First-principles data

r2SCAN+rVV10 run on FeTlO3 (space group P6_3/mmc, #194) finished: enthalpy of formation = -1.26 eV atom⁻¹
GGA-PBE run on NiKP3O9 (space group R3, #146) finished: computed energy gap = 1.82 eV
r²SCAN run on ThOsPtSi2 (space group P4/nmm) finished: enthalpy of formation = -1.03 eV atom⁻¹
r²SCAN run on pyrochlore Os2Hg2O7 finished: maximum on-site magnetic moment = 1.00 μ_B, saturation magnetic polarisation Js = 0.00 T, magnitude of the spin polarization at the Fermi level = 0.0 %, min(E_non-FM) − EFM = -150 meV per magnetic atom